Task: estimate the hybrid DFT (HSE06) result for the (10-11) surface plane of CeLi2N2 [P-3m1] (10.7 Å slab).
Answer: surface energy 0.73 J/m2

Task: estimate the PET-OMat-S (machine-learned potential) result for the (110) surface of SrAuAg [Pnma] (4.0 Å film).
Answer: surface energy 0.65 J/m2

Task: estimate the HISS result for the (110) surface plane of Sr2PbO4-type SnCd2O4 (9.7 Å slab) (remark: doubtful: it includes the strain energy of another functional's geometry).
Answer: surface energy 1.19 J/m2

Task: estimate the HSEsol+SOC result for the (100) surface of Ba2SrS3 [Immm] (11.0 Å film) (remark: doubtful: it includes the strain energy of another functional's geometry).
Answer: surface energy 0.80 J/m2

Task: estimate the EAM (force field) result for the (001) surface plane of CuAg2 [P4/nmm] (11.1 Å slab).
Answer: surface energy 0.98 J/m2

Task: estimate the DFT-PBEsol result for the (100) surface plane of Sn2Al2Ba [P4/nmm] (5.1 Å slab).
Answer: surface energy 0.59 J/m2

Q: What does HSE12s give for the (001) surface plane of AlCuCr [P4/nmm] (8.4 Å slab) (remark: doubtful: it includes the strain energy of another functional's geometry)?
A: The surface energy is 1.64 J/m2.

Q: What does hybrid DFT (HSE06) give for the (110) surface of Rh4PtAl5 [P4/mmm] (8.3 Å film) (remark: doubtful: it includes the strain energy of another functional's geometry)?
A: The surface energy is 1.87 J/m2.

Task: estimate the DFT-PBEsol result for the (010) surface plane of NiRb2S2 [Immm] (10.7 Å slab).
Answer: surface energy 0.59 J/m2

Q: What does HISS give for the (100) surface plane of GaNi2Pt [I-4m2] (5.6 Å slab) (remark: doubtful: it includes the strain energy of another functional's geometry)?
A: The surface energy is 1.97 J/m2.

Task: estimate the PET-OMat-S (machine-learned potential) result for the (110) surface plane of GaPdZr2 [P4/mmm] (4.3 Å slab).
Answer: surface energy 1.33 J/m2

Task: estimate the PBEsol+D3(BJ) result for the (010) surface plane of MgSrH4 [Cmc2_1] (6.6 Å slab) (remark: doubtful: it includes the strain energy of another functional's geometry).
Answer: surface energy 0.59 J/m2

Task: estimate the vdW-DF3-opt1 result for the (11-20) surface plane of Al2Pd4TiHf [P-6m2] (10.6 Å slab) (remark: doubtful: it includes the strain energy of another functional's geometry).
Answer: surface energy 1.96 J/m2

Task: estimate the MACE-MPA-0 (machine-learned potential) result for the (0001) surface plane of PdRh2 [P-3m1] (19.8 Å slab).
Answer: surface energy 2.08 J/m2

Task: estimate the DFT (r2SCAN) result for the (001) surface of Cs2NbBr2I4 [C2/m] (13.1 Å film).
Answer: surface energy 0.05 J/m2

Task: estimate the r²SCAN+SOC result for the (11-20) surface plane of Hf2ScN3 [P-3m1] (9.5 Å slab) (remark: doubtful: it includes the strain energy of another functional's geometry).
Answer: surface energy 3.00 J/m2

Q: What does optB88-vdW give for the (010) surface plane of Ba6O5F [C2/m] (11.6 Å slab) (remark: doubtful: it includes the strain energy of another functional's geometry)?
A: The surface energy is 1.30 J/m2.

Task: estimate the DFT-PBEsol result for the (100) surface plane of Sn2AgLa2 [P4/mbm] (15.2 Å slab).
Answer: surface energy 1.00 J/m2

Task: estimate the DFT-PBEsol result for the (101) surface of Sc3Mo4 [I4/mmm] (9.4 Å film).
Answer: surface energy 2.29 J/m2

Task: estimate the DFT (r2SCAN) result for the (110) surface plane of TaN [I4_1md] (5.1 Å slab).
Answer: surface energy 3.18 J/m2

Q: What does r²SCAN+SOC give for the (100) surface of V5Ru2 [C2/m] (13.9 Å film) (remark: doubtful: it includes the strain energy of another functional's geometry)?
A: The surface energy is 3.37 J/m2.

Q: What does PET-OMat-S (machine-learned potential) give for the (101) surface plane of Cr2LaP2 [I4/mmm] (7.1 Å slab)?
A: The surface energy is 1.36 J/m2.

Q: What does rev-vdW-DF2 give for the (10-10) surface plane of AlPt5 [P-62m] (16.6 Å slab) (remark: doubtful: it includes the strain energy of another functional's geometry)?
A: The surface energy is 2.22 J/m2.

Task: estimate the hybrid DFT (HSE06) result for the (010) surface plane of Al6Cu5Rh [Cmmm] (12.6 Å slab) (remark: doubtful: it includes the strain energy of another functional's geometry).
Answer: surface energy 1.11 J/m2

Task: estimate the DFT (r2SCAN) result for the (11-20) surface plane of AlAgCo2 [P3m1] (5.4 Å slab).
Answer: surface energy 1.45 J/m2

Q: What does DFT-PBEsol give for the (100) surface plane of ZnCdSSe [Pmn2_1] (6.1 Å slab)?
A: The surface energy is 0.40 J/m2.

Q: What does MACE-MPA-0 (machine-learned potential) give for the (001) surface of HfGaAl [P4/nmm] (7.0 Å film)?
A: The surface energy is 1.48 J/m2.

Task: estimate the DFT-PBEsol result for the (0001) surface of MoPt3Ni3 [P63/m] (10.7 Å film).
Answer: surface energy 2.09 J/m2

Q: What does DFT (LDA) give for the (100) surface of Al2PAs [Pca21] (10.2 Å film) (remark: doubtful: it includes the strain energy of another functional's geometry)?
A: The surface energy is 0.77 J/m2.

Task: estimate the hybrid DFT (HSE06) result for the (010) surface of YGe2NbO6 [Amm2] (6.2 Å film).
Answer: surface energy 0.54 J/m2

Q: What does MACE-MPA-0 (machine-learned potential) give for the (010) surface of TiMnSb [Pnma] (7.6 Å film)?
A: The surface energy is 1.21 J/m2.

Task: estimate the HSE12 result for the (010) surface plane of Zn5Pd6Hf [Cmmm] (12.0 Å slab) (remark: doubtful: it includes the strain energy of another functional's geometry).
Answer: surface energy 1.42 J/m2